DFT results

[r2SCAN] cubic MnCoAs (F-43m), (110) slab: surface energy γ = 1.57 J m-2
[r²SCAN+rVV10] trigonal Hg2Te (P3m1): crystal density = 9.24 g/cc, decomposition energy (negative if stable) = 11 meV atom⁻¹, cohesion energy = 1.43 eV atom⁻¹, density of states at the Fermi energy = 0.12 per eV per atom
[r²SCAN+U] monoclinic La4Cu4O9 (Pm): crystal density = 5.45 g/cc, decomposition energy (negative if stable) = 54 meV atom⁻¹
[r²SCAN+U] monoclinic SrFe2O3(O2) (P2/c): net spin moment = 0.00 Bohr magnetons per atom
[r2SCAN] tetragonal Mn2PtAl (I4/mmm): crystal density = 9.59 g/cc, cohesion energy = 4.54 eV atom⁻¹, density of states at the Fermi energy = 0.616 per eV per atom
[r2SCAN] tetragonal Ti2VCoZnSi (P-4m2): average volume per atom = 13.7 Å³/atom
[r²SCAN+U+rVV10] CuRhO3 (P-1): calculated E_g = 0.19 eV
[a learned potential, on a structure that the potential relaxed and DFT didn't] monoclinic SnS3 (P2_1): volume after relaxation with a machine-learning interatomic potential instead of DFT = 23.85 Å³/atom, formation energy from a machine-learning potential on its own relaxed structure without DFT relaxation = -0.351 eV atom⁻¹, machine-learned force field energy above the hull of competing phases (MLFF-optimised geometry, not optimised by DFT) = 39 meV atom⁻¹
[r2SCAN] tetragonal Mn9Pd9C2 (P4_2/m): net spin moment = 0.00 Bohr magnetons per atom
[r2SCAN] orthorhombic Nb2WCoB3 (Cmcm), (130) slab: surface energy γ = 3.19 J m-2
[r²SCAN+U] tetragonal Mn2IrO6 (P-42_1m): crystal density = 7.54 g/cc, decomposition energy (negative if stable) = 10 meV atom⁻¹, density of states at the Fermi energy = 0.03 per eV per atom
[r2SCAN] monoclinic Ag3InHfO5 (P2/c): crystal density = 7.76 g/cc, cohesion energy = 4.80 eV atom⁻¹